Computed values

Within LAK with a full core hole on r2SCAN geometries, an O atom (of a hydroxyl; neighbours Zn at 2.01 Å (which has 4 O), Zn at 2.08 Å (4 O), Zn at 2.14 Å (5 O); H at 0.974 Å; 0.97 Å from the defect) at interstitial H (charge +1; as a hydroxyl; nearest metals Zn at 2.5 Å, Zn at 2.5 Å, Zn at 2.5 Å, Zn at 2.6 Å and Zn at 2.8 Å) in amorphous mixed oxide of indium, gallium and zinc in the atomic proportions 5:1:6 (broadening = 1 eV, energy calibrated to expt. ZnO peak) (remark: not checked against measurements; a learned potential made the glass; includes a lasting rearrangement of the glass) is found to have a peak cross-section of the O K-edge absorption (the only peak) of 1.66 Mb. Within r2SCAN with half a core hole, an O atom (neighbours Ga at 1.88 Å (which has 4 O), Ga at 1.88 Å (4 O), Zn at 1.95 Å (4 O)) in Ga-Zn-O in the amorphous phase (Ga:Zn at. ratio 1:2) (melt-quench model no. 5, without defects, 1 eV smearing, energy calibration from the experimental ZnO peak position) (remark: not checked against measurements; a learned potential made the glass) is found to have a peak cross-section of the O K-edge absorption (1st of 3 peaks) of 1.45 Mb, a peak cross-section of the O K-edge absorption (2nd of 3 peaks) of 0.88 Mb and a peak cross-section of the O K-edge absorption (3rd of 3 peaks) of 0.65 Mb. The mean spectrum of 8 random O atoms in amorphous InGaZnO₄ cooled from the melt at 3 K/ps (melt-quench model no. 6, without defects, 1 eV smearing, energy calibration from the experimental ZnO peak position) was studied in r2SCAN with a full core hole (remark: not checked against measurements; a learned potential made the glass), where its peak cross-section of the O K-edge absorption (the only peak) equals 0.93 Mb. An O atom (neighbours Zn at 1.84 Å (which has 4 O), Zn at 1.98 Å (4 O), Zn at 1.99 Å (4 O), Zn at 2.09 Å (4 O)) in Ga-Zn-O in the amorphous phase (Ga:Zn at. ratio 1:5) (melt-quench model no. 5, without defects, 1 eV smearing, energy calibration from the experimental ZnO peak position) was studied in r2SCAN with half a core hole (remark: not checked against measurements; a learned potential made the glass), where its peak cross-section of the O K-edge absorption (1st of 3 peaks) equals 1.20 Mb, its peak cross-section of the O K-edge absorption (2nd of 3 peaks) equals 0.82 Mb and its peak cross-section of the O K-edge absorption (3rd of 3 peaks) equals 0.49 Mb. Within r2SCAN with a full core hole, an O atom (neighbours Ga at 1.85 Å (which has 4 O), In at 2.10 Å (6 O), In at 2.12 Å (5 O)) in amorphous mixed oxide of indium, gallium and zinc in the atomic proportions 2:3:1 (melt-quench model no. 4, without defects, 1 eV smearing, energy calibration from the experimental ZnO peak position) (remark: not checked against measurements; a learned potential made the glass) is found to have a peak cross-section of the O K-edge absorption (1st of 4 peaks) of 0.77 Mb, a peak cross-section of the O K-edge absorption (2nd of 4 peaks) of 0.69 Mb, a peak cross-section of the O K-edge absorption (3rd of 4 peaks) of 0.93 Mb and a peak cross-section of the O K-edge absorption (4th of 4 peaks) of 0.35 Mb. An O atom (neighbours Ga at 1.85 Å (which has 5 O), In at 2.16 Å (6 O), In at 2.23 Å (6 O)) in amorphous mixed oxide of indium, gallium and zinc in the atomic proportions 3:2:1 (melt-quench model no. 3, without defects, 1 eV smearing, energy calibration from the experimental ZnO peak position) was studied in r2SCAN with half a core hole (remark: not checked against measurements; a learned potential made the glass), where its peak cross-section of the O K-edge absorption (1st of 3 peaks) equals 0.73 Mb, its peak cross-section of the O K-edge absorption (2nd of 3 peaks) equals 1.02 Mb and its peak cross-section of the O K-edge absorption (3rd of 3 peaks) equals 0.44 Mb. An O atom (neighbours In at 2.09 Å (which has 4 O), In at 2.17 Å (6 O), In at 2.19 Å (5 O), In at 2.27 Å (6 O)) in amorphous In-Ga-Zn oxide (In:Ga:Zn = 4:1:1) (defect-free, quenched sample 7, 1 eV broadening, energy scale calibrated to ZnO's measured peak) was studied in r2SCAN with a full core hole (remark: not checked against measurements; a learned potential made the glass), where its peak cross-section of the O K-edge absorption (1st of 3 peaks) equals 1.03 Mb, its peak cross-section of the O K-edge absorption (2nd of 3 peaks) equals 0.76 Mb and its peak cross-section of the O K-edge absorption (3rd of 3 peaks) equals 0.74 Mb. An O atom (neighbours Zn at 1.97 Å (which has 4 O), Zn at 1.97 Å (4 O), In at 2.20 Å (6 O), In at 2.37 Å (6 O)) in amorphous mixed oxide of indium, gallium and zinc in the atomic proportions 1:3:6 (melt-quench model no. 6, without defects, 1 eV smearing, energy calibration from the experimental ZnO peak position) was studied in r2SCAN with a full core hole (remark: not checked against measurements; a learned potential made the glass), where its peak cross-section of the O K-edge absorption (1st of 2 peaks) equals 1.31 Mb and its peak cross-section of the O K-edge absorption (2nd of 2 peaks) equals 0.79 Mb. Within LAK with a full core hole on r2SCAN geometries, an O atom (neighbours Ga at 1.87 Å (which has 4 O), Ga at 1.94 Å (6 O), Zn at 1.95 Å (4 O), Zn at 2.39 Å (5 O)) in amorphous mixed oxide of indium, gallium and zinc in the atomic proportions 1:4:1 (melt-quench model no. 8, without defects, 1 eV smearing, energy calibration from the experimental ZnO peak position) (remark: not checked against measurements; a learned potential made the glass) is found to have a peak cross-section of the O K-edge absorption (1st of 3 peaks) of 0.90 Mb, a peak cross-section of the O K-edge absorption (2nd of 3 peaks) of 1.12 Mb and a peak cross-section of the O K-edge absorption (3rd of 3 peaks) of 0.98 Mb. Within LAK with a full core hole on r2SCAN geometries, an O atom (neighbours Ga at 1.98 Å (which has 6 O), In at 2.11 Å (5 O), In at 2.12 Å (5 O)) in amorphous In-Ga oxide (In:Ga = 1:5) (defect-free, quenched sample 7, 1 eV broadening, energy scale calibrated to ZnO's measured peak) (remark: not checked against measurements; a learned potential made the glass) is found to have a peak cross-section of the O K-edge absorption (1st of 4 peaks) of 0.73 Mb, a peak cross-section of the O K-edge absorption (2nd of 4 peaks) of 0.87 Mb, a peak cross-section of the O K-edge absorption (3rd of 4 peaks) of 0.67 Mb and a peak cross-section of the O K-edge absorption (4th of 4 peaks) of 0.34 Mb. An O atom (of a hydroxyl; neighbours Ga at 1.89 Å (which has 4 O), Ga at 2.14 Å (5 O); H at 0.979 Å; 0.98 Å from the defect) at interstitial H (charge +1; as a hydroxyl; nearest metals Ga at 2.3 Å, Ga at 2.6 Å, Ga at 2.7 Å, Ga at 3.1 Å and Ga at 3.3 Å) in amorphous Ga-Zn oxide (Ga:Zn = 2:1) (1 eV broadening, energy scale calibrated to ZnO's measured peak) was studied in r2SCAN with a full core hole (remark: not checked against measurements; a learned potential made the glass; includes a lasting rearrangement of the glass), where its peak cross-section of the O K-edge absorption (the only peak) equals 1.63 Mb. Within r2SCAN with a full core hole, an O atom (neighbours In at 2.12 Å (which has 5 O), In at 2.19 Å (4 O), In at 2.33 Å (5 O), Zn at 2.37 Å (4 O); 2.43 Å from the defect) at an O vacancy (charge +2; the missing O was bonded to 3 In; nearest metals In at 2.3 Å, In at 2.5 Å, In at 2.8 Å, In at 3.2 Å and In at 3.2 Å) in In-Zn-O in the amorphous phase (In:Zn at. ratio 5:1) (broadening = 1 eV, energy calibrated to expt. ZnO peak) (remark: not checked against measurements; a learned potential made the glass) is found to have a peak cross-section of the O K-edge absorption (1st of 2 peaks) of 1.28 Mb and a peak cross-section of the O K-edge absorption (2nd of 2 peaks) of 0.42 Mb. An O atom (of a hydroxyl; neighbours Zn at 2.06 Å (which has 4 O), Zn at 2.07 Å (4 O), Zn at 2.12 Å (4 O); H at 0.972 Å; 0.97 Å from the defect) at interstitial H (charge +1; as a hydroxyl; nearest metals Zn at 2.3 Å, Zn at 2.4 Å, Zn at 2.5 Å, Zn at 2.8 Å and In at 3.3 Å) in In-Zn-O in the amorphous phase (In:Zn at. ratio 1:3) (broadening = 1 eV, energy calibrated to expt. ZnO peak) was studied in r2SCAN with a full core hole (remark: not checked against measurements; a learned potential made the glass; includes a lasting rearrangement of the glass), where its peak cross-section of the O K-edge absorption (1st of 3 peaks) equals 1.30 Mb, its peak cross-section of the O K-edge absorption (2nd of 3 peaks) equals 1.30 Mb and its peak cross-section of the O K-edge absorption (3rd of 3 peaks) equals 0.42 Mb. An O atom (neighbours Zn at 1.98 Å (which has 4 O), In at 2.19 Å (5 O), In at 2.30 Å (4 O), In at 2.34 Å (6 O); 3.65 Å from the defect) at an O vacancy (charge 0; the missing O was bonded to 2 In and 2 Zn; nearest metals Zn at 1.5 Å, In at 1.9 Å, In at 2.0 Å, Zn at 2.9 Å and Zn at 3.5 Å) in amorphous mixed oxide of indium, gallium and zinc in the atomic proportions 5:1:3 (broadening = 1 eV, energy calibrated to expt. ZnO peak) was studied in LAK with a full core hole on r2SCAN geometries (remark: not checked against measurements; a learned potential made the glass; the structure isn't a minimum in HSE06), where its peak cross-section of the O K-edge absorption (1st of 3 peaks) equals 0.88 Mb, its peak cross-section of the O K-edge absorption (2nd of 3 peaks) equals 0.82 Mb and its peak cross-section of the O K-edge absorption (3rd of 3 peaks) equals 0.42 Mb. An O atom (neighbours Ga at 1.80 Å (which has 4 O), Zn at 2.02 Å (5 O), In at 2.05 Å (5 O)) in amorphous In-Ga-Zn oxide (In:Ga:Zn = 4:2:3) (defect-free, quenched sample 5, 1 eV broadening, energy scale calibrated to ZnO's measured peak) was studied in r2SCAN with a full core hole (remark: not checked against measurements; a learned potential made the glass), where its peak cross-section of the O K-edge absorption (1st of 4 peaks) equals 0.69 Mb, its peak cross-section of the O K-edge absorption (2nd of 4 peaks) equals 0.68 Mb, its peak cross-section of the O K-edge absorption (3rd of 4 peaks) equals 0.86 Mb and its peak cross-section of the O K-edge absorption (4th of 4 peaks) equals 0.72 Mb. Within r2SCAN with a full core hole, an O atom (neighbours In at 2.09 Å (which has 6 O), In at 2.10 Å (5 O), In at 2.29 Å (6 O), In at 2.29 Å (5 O)) in amorphous In-Ga-Zn oxide (In:Ga:Zn = 3:1:1) (defect-free, quenched sample 8, 1 eV broadening, energy scale calibrated to ZnO's measured peak) (remark: not checked against measurements; a learned potential made the glass) is found to have a peak cross-section of the O K-edge absorption (1st of 3 peaks) of 1.15 Mb, a peak cross-section of the O K-edge absorption (2nd of 3 peaks) of 0.79 Mb and a peak cross-section of the O K-edge absorption (3rd of 3 peaks) of 0.38 Mb. An O atom (neighbours Ga at 1.86 Å (which has 5 O), Ga at 1.90 Å (5 O), Zn at 2.02 Å (5 O)) in amorphous mixed oxide of indium, gallium and zinc in the atomic proportions 2:2:1 (melt-quench model no. 5, without defects, 1 eV smearing, energy calibration from the experimental ZnO peak position) was studied in LAK with a full core hole on r2SCAN geometries (remark: not checked against measurements; a learned potential made the glass), where its peak cross-section of the O K-edge absorption (1st of 4 peaks) equals 1.15 Mb, its peak cross-section of the O K-edge absorption (2nd of 4 peaks) equals 0.81 Mb, its peak cross-section of the O K-edge absorption (3rd of 4 peaks) equals 0.57 Mb and its peak cross-section of the O K-edge absorption (4th of 4 peaks) equals 0.48 Mb. Within LAK with a full core hole on r2SCAN geometries, an O atom (neighbours Zn at 1.94 Å (which has 4 O), In at 2.15 Å (6 O), In at 2.19 Å (6 O), In at 2.42 Å (6 O)) in In-Zn-O in the amorphous phase (In:Zn at. ratio 2:1) (melt-quench model no. 1, without defects, 1 eV smearing, energy calibration from the experimental ZnO peak position) (remark: not checked against measurements; a learned potential made the glass) is found to have a peak cross-section of the O K-edge absorption (1st of 3 peaks) of 1.16 Mb, a peak cross-section of the O K-edge absorption (2nd of 3 peaks) of 0.84 Mb and a peak cross-section of the O K-edge absorption (3rd of 3 peaks) of 0.34 Mb. An O atom (neighbours Ga at 1.91 Å (which has 4 O), Ga at 1.92 Å (5 O), In at 2.18 Å (6 O); 3.41 Å from the defect) at an O vacancy (charge +2; the missing O was bonded to 4 In; nearest metals In at 2.0 Å, In at 2.2 Å, In at 2.5 Å, Ga at 3.2 Å and In at 3.5 Å) in In-Ga-O in the amorphous phase (In:Ga at. ratio 1:2) (broadening = 1 eV, energy calibrated to expt. ZnO peak) was studied in r2SCAN with half a core hole (remark: not checked against measurements; a learned potential made the glass; includes a lasting rearrangement of the glass), where its peak cross-section of the O K-edge absorption (1st of 2 peaks) equals 1.40 Mb and its peak cross-section of the O K-edge absorption (2nd of 2 peaks) equals 0.45 Mb. An O atom (neighbours Zn at 1.93 Å (which has 4 O), Zn at 1.98 Å (4 O), Zn at 2.05 Å (4 O), In at 2.23 Å (6 O)) in In-Zn-O in the amorphous phase (In:Zn at. ratio 1:2) (melt-quench model no. 4, without defects, 1 eV smearing, energy calibration from the experimental ZnO peak position) was studied in LAK with a full core hole on r2SCAN geometries (remark: not checked against measurements; a learned potential made the glass), where its peak cross-section of the O K-edge absorption (1st of 2 peaks) equals 1.07 Mb and its peak cross-section of the O K-edge absorption (2nd of 2 peaks) equals 0.49 Mb. An O atom (neighbours In at 2.08 Å (which has 5 O), In at 2.12 Å (3 O), In at 2.15 Å (6 O); 2.79 Å from the defect) at an O vacancy (charge 0; the missing O was bonded to 3 In; nearest metals In at 1.8 Å, In at 2.0 Å, In at 2.6 Å, In at 3.5 Å and In at 3.8 Å) in In₂O₃ in the amorphous phase (broadening = 1 eV, energy calibrated to expt. ZnO peak) was studied in r2SCAN with half a core hole (remark: not checked against measurements; a learned potential made the glass; the structure isn't a minimum in HSE06), where its peak cross-section of the O K-edge absorption (1st of 2 peaks) equals 0.95 Mb and its peak cross-section of the O K-edge absorption (2nd of 2 peaks) equals 0.83 Mb. Within r2SCAN with half a core hole, an O atom (neighbours Ga at 1.81 Å (which has 4 O), In at 2.09 Å (5 O), In at 2.13 Å (6 O)) in In-Ga-O in the amorphous phase (In:Ga at. ratio 3:1) (melt-quench model no. 5, without defects, 1 eV smearing, energy calibration from the experimental ZnO peak position) (remark: not checked against measurements; a learned potential made the glass) is found to have a peak cross-section of the O K-edge absorption (1st of 2 peaks) of 0.87 Mb and a peak cross-section of the O K-edge absorption (2nd of 2 peaks) of 1.25 Mb. An O atom (neighbours Zn at 1.94 Å (which has 4 O), Zn at 2.02 Å (4 O), Zn at 2.13 Å (3 O), In at 2.15 Å (5 O); 2.59 Å from the defect) at an O vacancy (charge 0; the missing O was bonded to 1 In and 3 Zn; nearest metals Zn at 1.5 Å, Zn at 1.6 Å, Zn at 1.6 Å, In at 2.4 Å and Zn at 3.6 Å) in amorphous mixed oxide of indium, gallium and zinc in the atomic proportions 1:1:4 (broadening = 1 eV, energy calibrated to expt. ZnO peak) was studied in LAK with a full core hole on r2SCAN geometries (remark: not checked against measurements; a learned potential made the glass), where its peak cross-section of the O K-edge absorption (1st of 2 peaks) equals 1.21 Mb and its peak cross-section of the O K-edge absorption (2nd of 2 peaks) equals 0.47 Mb. Within r2SCAN with half a core hole, the mean spectrum of 8 random O atoms in In-Zn-O in the amorphous phase (In:Zn at. ratio 1:5) (melt-quench model no. 5, without defects, 1 eV smearing, energy calibration from the experimental ZnO peak position) (remark: not checked against measurements; a learned potential made the glass) is found to have a peak cross-section of the O K-edge absorption (the only peak) of 1.10 Mb. Within r2SCAN with half a core hole, an O atom (neighbours Ga at 1.78 Å (which has 4 O), Ga at 1.79 Å (5 O); 2.93 Å from the defect) at an O vacancy (charge 0; the missing O was bonded to 3 Ga; nearest metals Ga at 1.4 Å, Ga at 1.5 Å, Ga at 2.1 Å, Ga at 3.2 Å and Ga at 3.3 Å) in Ga-Zn-O in the amorphous phase (Ga:Zn at. ratio 5:1) (broadening = 1 eV, energy calibrated to expt. ZnO peak) (remark: not checked against measurements; a learned potential made the glass) is found to have a peak cross-section of the O K-edge absorption (1st of 2 peaks) of 0.90 Mb and a peak cross-section of the O K-edge absorption (2nd of 2 peaks) of 0.95 Mb. An O atom (neighbours Ga at 1.84 Å (which has 4 O), In at 2.08 Å (5 O), In at 2.14 Å (5 O); 3.66 Å from the defect) at an O vacancy (charge +2; the missing O was bonded to 1 In and 2 Ga; nearest metals Ga at 1.7 Å, Ga at 1.8 Å, In at 2.1 Å, Ga at 2.9 Å and Ga at 3.2 Å) in amorphous In-Ga oxide (In:Ga = 1:1) (1 eV broadening, energy scale calibrated to ZnO's measured peak) was studied in LAK with a full core hole on r2SCAN geometries (remark: not checked against measurements; a learned potential made the glass; includes a lasting rearrangement of the glass), where its peak cross-section of the O K-edge absorption (the only peak) equals 1.08 Mb. An O atom (neighbours Ga at 1.81 Å (which has 4 O), Ga at 1.90 Å (4 O), In at 2.13 Å (6 O); 3.4 Å from the defect) at an O vacancy (charge 0; the missing O was bonded to 1 In and 2 Ga; nearest metals In at 1.5 Å, Ga at 1.9 Å, In at 3.2 Å, Ga at 3.2 Å and Ga at 3.4 Å) in In-Ga-O in the amorphous phase (In:Ga at. ratio 2:1) (broadening = 1 eV, energy calibrated to expt. ZnO peak) was studied in r2SCAN with a full core hole (remark: not checked against measurements; a learned potential made the glass; includes a lasting rearrangement of the glass), where its peak cross-section of the O K-edge absorption (1st of 2 peaks) equals 1.11 Mb and its peak cross-section of the O K-edge absorption (2nd of 2 peaks) equals 0.96 Mb. The mean spectrum of 8 random O atoms in amorphous In-Ga-Zn oxide (In:Ga:Zn = 1:1:2) (defect-free, quenched sample 8, 1 eV broadening, energy scale calibrated to ZnO's measured peak) was studied in LAK with a full core hole on r2SCAN geometries (remark: not checked against measurements; a learned potential made the glass), where its peak cross-section of the O K-edge absorption (1st of 2 peaks) equals 0.83 Mb and its peak cross-section of the O K-edge absorption (2nd of 2 peaks) equals 0.75 Mb. An O atom (neighbours Ga at 1.82 Å (which has 5 O), Ga at 1.90 Å (5 O), Ga at 1.95 Å (5 O)) in Ga₂O₃ in the amorphous phase (melt-quench model no. 3, without defects, 1 eV smearing, energy calibration from the experimental ZnO peak position) was studied in r2SCAN with half a core hole (remark: not checked against measurements; a learned potential made the glass), where its peak cross-section of the O K-edge absorption (1st of 3 peaks) equals 1.09 Mb, its peak cross-section of the O K-edge absorption (2nd of 3 peaks) equals 0.97 Mb and its peak cross-section of the O K-edge absorption (3rd of 3 peaks) equals 0.65 Mb.